First-principles data

Q: What does ωB97X-D3(BJ) give for the gas-phase ligand exchange WHBr4 + AlH3 → WH2Br3 + AlH2Br?
A: The W-H distance (new bond in the first product) is 1.66 Å, the W-H Mayer bond order (new bond in the first product) is 0.92, the Hirshfeld charge on the W in the first product is 0.35 e, the Al-Br distance (new bond in the second product) is 2.25 Å, the Al-Br Mayer bond order (new bond in the second product) is 1.18 and the Hirshfeld charge on the Al in the second product is 0.49 e.

Task: estimate the ωB97X-D3(BJ) result for the transition state of the gas-phase protolysis WH(CH3O)Cp2 + CH3OH → W(CH3O)2Cp2 + H2 (singlet path).
Answer: W-H distance (breaking bond) 1.91 Å, W-H Mayer bond order (breaking bond) 0.49, H-O distance (breaking bond) 1.22 Å, H-O Mayer bond order (breaking bond) 0.37, W-O distance (forming bond) 2.07 Å and W-O Mayer bond order (forming bond) 0.61